First-principles data

interstitial H near the interface between nitrided SiO2 and the polar faces of 4H-SiC, 1.2 Å into the amorphous SiO2 from interface 2, the C face, (000-1), of 4H-SiC against nitrided SiO2, bonded to 1 N at charge +1, bonded to 1 O at charge -1 by HSE (remark: one site in one model; the H stays a proton, with its electrons on the stack's own atoms; its depth differs with its charge; this method missed its lab check) => transition level above valence band of 4H-SiC (+1/-1) 2.13 eV, transition level below conduction band of 4H-SiC (+1/-1) 1.01 eV, transition level above valence band of amorphous SiO2 (+1/-1) 4.41 eV, transition level below conduction band of amorphous SiO2 (+1/-1) 3.07 eV